Simulation summary

## amorphous SiO2 surface with an OH density of 4.1 nm⁻², aniline adsorbed, 1.45 nm² cell
transition-state theory on r2SCAN+rVV10 results
remark: not checked against measurements; one patch of a glass that a learned potential made; the slab has a lower form
Arrhenius activation energy of molecular desorption (250 °C): 1.03 eV
log10 of the prefactor of molecular desorption in s⁻¹ (250 °C): 17.4
log10 of the rate constant of molecular desorption in s⁻¹ (150 °C): 5.1
log10 of the rate constant of molecular desorption in s⁻¹ (250 °C): 7.5
log10 of the rate constant of molecular desorption in s⁻¹ (350 °C): 9.0
log10 of the rate constant of molecular desorption in s⁻¹ (450 °C): 10.2

## clean (110) facet of W, (ethylcyclopentadienyl)(pyrrolyl)ruthenium adsorbed, 1.13 nm² cell
transition-state theory on optB88-vdW//r2SCAN+rVV10 results
remark: not checked against measurements; crowded by its periodic images; the adsorbed molecule has a nearly broken bond
Arrhenius activation energy of molecular desorption (250 °C): 4.88 eV
log10 of the rate constant of molecular desorption in s⁻¹ (150 °C): -39.7
log10 of the rate constant of molecular desorption in s⁻¹ (250 °C): -28.6
log10 of the rate constant of molecular desorption in s⁻¹ (350 °C): -21.0
log10 of the rate constant of molecular desorption in s⁻¹ (450 °C): -15.6